{"compound": "Al", "space_group": "Fm-3m, #225", "system": "atomic O_ads on the (111) face, stepped (332) slab, no reconstruction, step type: B (close-packed, triangular microfacet), terrace width: 13.1 Å, coverage: 1 O per 8.5 Å of step, site: step, Al coordination: 2 edge + 1 foot", "method": "RPBE on rescaled PBEsol geometries", "remark": "not checked against measurements", "relative energy ΔE with respect to the most favorable terrace site [eV]": 0.06}
{"compound": "Cu", "space_group": "Fm-3m, #225", "system": "atomic Si_ads on the (111) face, unreconstructed vicinal (557), A steps (close-packed, square microfacet), 12.4 Å terraces, Si at the step, one per 7.6 Å of step, bonded to 2 step-foot, 2 step-edge and 1 terrace Cu", "method": "PBEsol", "remark": "not checked against measurements", "relative energy ΔE with respect to the most favorable terrace site [eV]": -1.05}
{"compound": "W", "space_group": "Im-3m", "system": "adsorbed atomic F on the (110) surface, unreconstructed, with the step along [1-11], on the vicinal (5 4 -1) surface with terraces 11.6 Å wide, one F per 8.2 Å of step, with F in the terrace's middle, bonded to 3 W of the terrace", "method": "PBEsol", "remark": "not checked against measurements", "relative energy ΔE with respect to the most favorable terrace site [eV]": 0.07}
{"compound": "Rh", "space_group": "Fm-3m, #225", "system": "atomic H_ads on the (111) face, unreconstructed vicinal (332), close-packed B-type steps (triangular microfacet), terrace width 12.3 Å, one H per 8.0 Å of step length, H in an fcc site at the step, bound to 2 step-edge and 1 terrace Rh", "method": "RPBE on rescaled PBEsol geometries", "remark": "not checked against measurements", "relative energy ΔE with respect to the most favorable terrace site [eV]": -0.03}
{"compound": "Ru", "space_group": "P63/mmc", "system": "adsorbed atomic P on the (0001) surface, unreconstructed, with the B step (close-packed, with a triangular microfacet), on the vicinal (01-19) surface with terraces 10.5 Å wide on average, between A and B steps in turn, one P per 8.1 Å of step, with P at the step, bonded to 1 Ru of the step's foot, 2 Ru of the terrace and 2 Ru of the step's edge", "method": "RPBE on rescaled PBEsol geometries", "remark": "not checked against measurements", "relative energy ΔE with respect to the most favorable terrace site [eV]": -0.30}